DFT results

fluorinated α-Al₂O₃(0001) with 10.2 F/nm², ligand transfer F* + Al(CH3)3 → CH3* + AlF(CH3)2, which hands CH3 to a top Al atom (originally bonded to 2 O and 2 F; already with 2 CH3 in place of as many F), A = 1.37 nm² per surface cell; rev-vdW-DF2//r2SCAN+rVV10 (remark: not checked against measurements; a state may be metastable; the starting surface has a lower form); reaction energy (from the separated reactants to the separated products, in the surface's lowest form found) 1.07 eV
bare MgO(100), surface Mg atom (bonded to 5 O, and to Cl of the adsorbate; 0.1 Å above the adsorbate-free surface's top heavy atom; one of 2 alike) beside the adsorbed product of the step Si2Cl6 → SiCl3* + SiCl3* (SiCl3 = trichlorosilyl), coverage 0.71 per nm²; PBEsol ΔSCF on r2SCAN+rVV10 geometries (remark: its lab check passed, but had no case like this; the product may have lower forms); core-level Mg 2p3/2 binding-energy shift (relative to the substrate's own line) 0.54 eV
bare Ir(111), band of the skeletal bend at N bonded to two C, Ir and Ti (mixed with the symmetric Ti-N stretch of N bonded to two C, Ir and Ti; rock of CH3 bonded to N; the higher in wavenumber of 2 such; one mode per cell) at the reacting site after the step Ti(NMe2)4 → Ti(NMe2)3* + NMe2*, 1.0 nm² cell; r2SCAN+rVV10 (remark: such values missed their lab check in r2SCAN+rVV10; the product may have lower forms); harmonic wavenumber 534 cm-1; harmonic wavenumber with D in place of H 468 cm-1
Al₂O₃/cation-terminated In₀.₅Ga₀.₅As(001), Al atom (bonded to 4 O at 1.71 to 1.81 Å; 1.9 Å from the defect's centre; 1.9 Å into the amorphous Al2O3 from the interface) at an O vacancy (charge +2; at the interface) in a stack; HSE (remark: one small model of the interface; the alloy is an ordered stand-in); intrinsic-atomic-orbital (IAO) charge of Al (ground state) 1.35 e
carbon in No. 227, V_C–Al_C, charge 0, spin 1/2, about Cs symmetry, nucleus: C with 4 C at 1.54 to 1.56 Å, 2.46 Å from the atom with the most spin; HSE; isotropic ¹³C hyperfine coupling a 12.8 MHz; axial ¹³C hyperfine coupling b (A∥ = a + 2b) 2.94 MHz; net spin on the atom (in its Voronoi cell) 0.020 electrons; net s spin on the atom (in its PAW sphere) 0.002 electrons; net p spin on the atom (in its PAW sphere) 0.014 electrons
cubic Y2O3 in Ia-3, Ge on Y's site next to Ge on Y's site, charge +2, on the Y site with 6 O at 2.25 to 2.33 Å, atom: Ge with 4 O at 1.79 to 1.82 Å, part of the defect; HSE06 ΔSCF on r2SCAN geometries (remark: such values missed their lab check); core-level Ge 2p binding-energy shift (relative to Ge on Y's site at charge +1) 0.08 eV
Si(001)-2×1 with all other surface sites capped by H, band of the umbrella of CH3 bonded to Ge (one mode per cell) at the reacting site after the step SiH3CH3(g) → SiH3* + CH3* (at the two atoms of one dimer (bare Ge and bare Ge)), A_cell = 2.4 nm²; r2SCAN+rVV10 (remark: not checked against measurements; the product may have lower forms); infrared intensity (per cell, field normal to the surface) 2.3 km/mol
CoSi₂(111) (bare, Si-Co-Si termination), surface Co atom (bonded to 6 Si, and to O and W of the adsorbate; 0.5 Å below the adsorbate-free surface's top heavy atom) beside reacted WOCl4 (split into Cl2OW (on Co and Si), Cl (on Si) and Cl (on Co and Si)), adsorbate coverage of 0.91 per nm²; RPBE ΔSCF on r2SCAN+rVV10 geometries (remark: its lab check passed, but had no case like this; its calibration, in a metal, may not carry over; other products may be lower); core-level Co 2p3/2 binding energy (from the Fermi level, calibrated to one measured line) 778.38 eV
amorphous form of Ga₂O₃, Ga atom (bonded to 5 O; 3.87 Å from the defect) at interstitial H (charge -1; as a hydroxyl; nearest metals Ga at 2.4 Å, Ga at 2.5 Å, Ga at 2.7 Å, Ga at 2.9 Å and Ga at 3.2 Å); r²SCAN (remark: such values missed their lab check; a learned potential made the glass; metals trap two of the electrons; includes a lasting rearrangement of the glass); quadrupole coupling C_Q of ⁷¹Ga 16.0 MHz; field-gradient asymmetry η 0.36
gas-phase protolysis WH2Cp2 + (CH3)2NNH2 → WH(CH3N(CH3)NH)Cp2 + H2; ωB97M-V//ωB97X-D3(BJ) (remark: this method missed its lab check on transition metals' reaction enthalpies); reaction enthalpy at 298 K 41.5 kJ/mol; Gibbs energy of reaction at 100 °C and 1 bar 63.6 kJ/mol; Gibbs energy of reaction at 200 °C and 1 bar 69.5 kJ/mol; Gibbs energy of reaction at 300 °C and 1 bar 75.1 kJ/mol; Gibbs energy of reaction at 400 °C and 1 bar 80.5 kJ/mol
rhombohedral lanthanum aluminium oxide in No. 167, Auᵢ center; HSE (remark: a lower state may be missing; a charge may not be stable; this method missed its lab check on levels); emission width at 300 K (electron capture at charge +2) 0.81 eV
F-terminated monoclinic HfO₂(001) (7.6 bridging F/nm²), surface Hf atom (bonded to 4 O and 2 F, and to F of the adsorbate; 1.1 Å below the adsorbate-free surface's top heavy atom) beside intact adsorbed CF4, adsorbate coverage of 0.95 per nm²; PBEsol ΔSCF on r2SCAN+rVV10 geometries (remark: its lab check passed, but had no case like this; one of several forms of this termination; the surface is metastable, as it has a lower form; its calibration, in a metal, may not carry over; less sure for a transition metal in a compound); core-level Hf 4f7/2 binding energy (from the vacuum level of the adsorbate-free surface, calibrated to one measured line) 22.38 eV